Computed values

β-gallia, Cr incorporated on the Ga sublattice, ground-state configuration in each charge state by r2SCAN (remark: the supercell may bias an open shell's anisotropy; not checked against measurements) → minimum principal component of the elastic dipole tensor, charge state +1, Fermi level at the valence band maximum (positive for expansion) -3.0 eV, intermediate principal component of the defect elastic dipole in charge state +1, Fermi energy at the valence-band maximum, positive for a defect that expands the host -2.0 eV, largest elastic dipole eigenvalue at charge +1, Fermi energy at the valence-band maximum (positive if the lattice expands) -1.3 eV